crystal  symmetry  functional  Pd-site bond length averaged over the 11 nearest neighbours [angstrom]
Au3Pd3Sn2  Pm  PBE  2.936